First-principles data

| compound | symmetry | theory | magnitude of the Ge quadrupole coupling constant [MHz] | highest Ge NQR frequency [MHz] |
|---|---|---|---|---|
| ordered Ba1.5Sr0.5Ge | Ibam | DFT (r2SCAN) | 5.29 | 0.849 |